{"compound": "B6P5N", "space_group": "Cm", "system": "+3% shear strain between [100] and [010]", "method": "GFN1-xTB (tight binding)", "hole effective mass (harmonic mean over directions) [m₀]": 0.310, "strain energy [meV atom⁻¹]": 4.851, "stress in shear [GPa]": 4.802}